Within finite-field PBEsol, those unreacted Si-H bonds that were held in place (9 per cell) around the step GeH3* → GeH* + H2(g) (at two bonded surface atoms (Ge-GeH3 and Ge-H)) on otherwise H-passivated (110) surface of Si (cell area 1.3 nm²) (remark: not checked against measurements; each bond is taken as a local mode) is found to have a summed infrared intensity of their stretches (before the step, field normal to the surface) of 54 km/mol.

Within finite-field PBEsol, those unreacted O-H bonds that were held in place (4 per cell) around the step Si-O-H* + HfCl4 → Si-O-HfCl3* + HCl (earlier: SiCl4 binds at O-H and loses Cl as HCl, then H2O replaces the grafted group's Cl with OH, releasing HCl (three times)) on α-cristobalite SiO2(101) surface with 4.9 single silanol groups per nm² (cell area 1.6 nm²) (remark: not checked against measurements; each bond is taken as a local mode) is found to have a summed infrared intensity of their stretches (before the step, field normal to the surface) of 35 km/mol.